{"compound": "Ba₂LaV₃O₁₁", "space_group": "P2₁/c", "method": "r2SCAN", "electron density of states mass [m_e]": 8.5, "effective density of conduction states at 300 K [per cm³]": 6.2e+20, "distance to the next conduction band [eV]": 0.00, "hole mass [m_e]": 10, "hole density of states mass [m_e]": 14, "effective density of valence states at 300 K [per cm³]": 1.3e+21}
{"compound": "La₂FeGeO₆", "space_group": "P-1", "method": "r2SCAN+U", "electron density of states mass [m_e]": 8.1, "effective density of conduction states at 300 K [per cm³]": 5.8e+20, "distance to the next conduction band of its spin [eV]": 0.00, "hole mass [m_e]": 7.0, "hole density of states mass [m_e]": 7.7, "effective density of valence states at 300 K [per cm³]": 5.3e+20}
{"compound": "SrCaLaBiO₆", "space_group": "Pc", "method": "r2SCAN", "electron density of states mass [m_e]": 0.95, "effective density of conduction states at 300 K [per cm³]": 2.3e+19, "distance to the next conduction band [eV]": 0.03, "hole mass [m_e]": 5.7, "hole density of states mass [m_e]": 7.6, "effective density of valence states at 300 K [per cm³]": 5.3e+20}
{"compound": "LiGeBr3", "space_group": "R3c", "method": "r2SCAN+rVV10", "electron density of states mass [m_e]": 4.7, "effective density of conduction states at 300 K [per cm³]": 2.5e+20, "distance to the next conduction band [eV]": 0.00, "hole mass [m_e]": 0.77, "hole density of states mass [m_e]": 0.74, "effective density of valence states at 300 K [per cm³]": 1.6e+19}
{"compound": "C₁₆H₁₉NO₂S", "space_group": "P-1", "method": "r2SCAN+rVV10", "electron density of states mass [m_e]": 9.7, "effective density of conduction states at 300 K [per cm³]": 7.6e+20, "distance to the next conduction band [eV]": 0.03, "hole mass [m_e]": 12, "hole density of states mass [m_e]": 10, "effective density of valence states at 300 K [per cm³]": 8.1e+20}
{"compound": "Na₄ScRh₃O₈", "space_group": "R-3m", "method": "r2SCAN", "electron density of states mass [m_e]": 2.1, "effective density of conduction states at 300 K [per cm³]": 7.4e+19, "distance to the next conduction band [eV]": 0.09, "hole mass [m_e]": 5.9, "hole density of states mass [m_e]": 13, "effective density of valence states at 300 K [per cm³]": 1.2e+21}
{"compound": "beta-WSi₂", "method": "r2SCAN", "electron density of states mass [m_e]": 0.79, "effective density of conduction states at 300 K [per cm³]": 1.8e+19, "distance to the next conduction band [eV]": 0.73, "hole mass [m_e]": 0.48, "hole density of states mass [m_e]": 0.99, "effective density of valence states at 300 K [per cm³]": 2.5e+19}
{"compound": "K2MgPuS4", "space_group": "P2/m", "method": "r2SCAN", "electron density of states mass [m_e]": 3.3, "effective density of conduction states at 300 K [per cm³]": 1.5e+20, "distance to the next conduction band of its spin [eV]": 0.04, "distance to the conduction bottom of the other spin [eV]": 1.37, "hole mass [m_e]": 1.1, "hole density of states mass [m_e]": 1.7}
{"compound": "ZnSe", "space_group": "P6₃mc", "method": "r2SCAN", "electron density of states mass [m_e]": 0.13, "effective density of conduction states at 300 K [per cm³]": 1.2e+18, "distance to the next conduction band [eV]": 0.35, "hole mass [m_e]": 1.1, "hole density of states mass [m_e]": 1.7, "effective density of valence states at 300 K [per cm³]": 5.6e+19, "measured": "ZnSe (zincblende, F-43m): hole mass 0.6 m_e"}
{"compound": "BaYAlSe₄", "space_group": "P2₁/m", "method": "r2SCAN+rVV10", "electron density of states mass [m_e]": 0.61, "effective density of conduction states at 300 K [per cm³]": 1.2e+19, "distance to the next conduction band [eV]": 0.86, "hole mass [m_e]": 0.72, "hole density of states mass [m_e]": 1.3, "effective density of valence states at 300 K [per cm³]": 3.7e+19}
{"compound": "FeMoO₄", "space_group": "C2", "method": "r2SCAN+U", "electron density of states mass [m_e]": 5.4, "effective density of conduction states at 300 K [per cm³]": 3.2e+20, "distance to the next conduction band of its spin [eV]": 0.23, "hole mass [m_e]": 45, "hole density of states mass [m_e]": 19, "effective density of valence states at 300 K [per cm³]": 2e+21}
{"compound": "lishizhenite (ZnFe₂(SO₄)₄·14H₂O)", "method": "r2SCAN+U+rVV10", "electron density of states mass [m_e]": 28, "effective density of conduction states at 300 K [per cm³]": 3.7e+21, "distance to the next conduction band of its spin [eV]": 0.03, "hole mass [m_e]": 11, "hole density of states mass [m_e]": 7.2, "effective density of valence states at 300 K [per cm³]": 4.9e+20}
{"compound": "K₃LaTe₂O₉", "space_group": "P6₃/mmc", "method": "r2SCAN", "electron density of states mass [m_e]": 0.63, "effective density of conduction states at 300 K [per cm³]": 1.2e+19, "distance to the next conduction band [eV]": 0.38, "hole mass [m_e]": 4.2, "hole density of states mass [m_e]": 3.6, "effective density of valence states at 300 K [per cm³]": 1.7e+20}
{"compound": "RbKGeS3", "space_group": "C2/m", "method": "r2SCAN+rVV10", "electron density of states mass [m_e]": 1.1, "effective density of conduction states at 300 K [per cm³]": 2.9e+19, "distance to the next conduction band [eV]": 0.87, "hole mass [m_e]": 3.2, "hole density of states mass [m_e]": 4.1, "effective density of valence states at 300 K [per cm³]": 2.1e+20}
{"compound": "KNaMoBr₆", "space_group": "P-31c", "method": "r2SCAN+U+rVV10", "electron density of states mass [m_e]": 0.91, "effective density of conduction states at 300 K [per cm³]": 2.2e+19, "distance to the next conduction band of its spin [eV]": 0.03, "distance to the conduction bottom of the other spin [eV]": 1.55, "hole mass [m_e]": 2.9, "hole density of states mass [m_e]": 3.2}
{"compound": "C₁₃H₁₉NO₄", "space_group": "P2₁", "method": "r2SCAN+rVV10", "electron density of states mass [m_e]": 11, "effective density of conduction states at 300 K [per cm³]": 9.7e+20, "distance to the next conduction band [eV]": 0.00, "hole density of states mass [m_e]": 24, "effective density of valence states at 300 K [per cm³]": 2.9e+21, "distance to the next valence band [eV]": 0.00}